Calculated properties

Crystal, Space group, Method, Calculated bandgap energy [eV]
Ba2Gd5Bi2Te5, "I4/mmm, No. 139", DFT-r2SCAN, 0.0
Ba3Sc2Te2O12, "Pn-3m, No. 224", DFT-HSE06, 4.5